Simulation summary

gas-phase DEA reaction SiF3O + e⁻ → SiOF2⁻ + F by r2SCAN-D4//ωB97X-D3(BJ) (remark: not checked against measurements) => reaction threshold energy from thermochemistry at 0 K 2.62 eV
the gas-phase ion-pair formation e⁻ + ZrMe(OMe) → Zr(OMe)⁺ + CH3⁻ + e⁻ by ωB97M-V//ωB97X-D3(BJ) (remark: not checked against measurements; a ground state's spin is unsure) => reaction threshold energy from thermochemistry at 0 K 8.71 eV
dissociative electron capture by gaseous ZrF4(CO) to give ZrF3(CO) + F⁻ by B2GP-PLYP-D3(BJ)//ωB97X-D3(BJ) (remark: not checked against measurements) => reaction threshold energy from thermochemistry at 0 K 3.14 eV
gas-phase ion-pair formation e⁻ + SnMeI → SnI⁺ + CH3⁻ + e⁻ by CCSD(T)//ωB97X-D3(BJ) (remark: not checked against measurements) => reaction threshold energy from thermochemistry at 0 K 9.22 eV
gas-phase dissociative ionization e⁻ + Ga(OEt) → Ga⁺ + OEt + 2 e⁻ by PBE0-D3(BJ)//ωB97X-D3(BJ) (remark: not checked against measurements; a structure keeps a stray imaginary mode) => reaction threshold energy from thermochemistry at 0 K 9.91 eV
the gas-phase dissociative electron attachment e⁻ + ZnMe(dmp) → Zn(dmp)⁻ (rearranged) + CH3, dmp: 3-dimethylaminopropyl by B2GP-PLYP-D3(BJ)//ωB97X-D3(BJ) (remark: not checked against measurements) => reaction threshold energy from thermochemistry at 0 K 2.65 eV
the gas-phase dissociative electron attachment e⁻ + O3 → O2⁻ + O, parent molecule: ozone by PBE0-D3(BJ)//ωB97X-D3(BJ) (remark: not checked against measurements) => reaction threshold energy from thermochemistry at 0 K 0.44 eV
SiF2(O2CH) + F⁺ + 2e⁻ channel in the electron ionization of gas-phase SiF3(O2CH) by B2GP-PLYP-D3(BJ)//ωB97X-D3(BJ) (remark: not checked against measurements) => reaction threshold energy from thermochemistry at 0 K 24.18 eV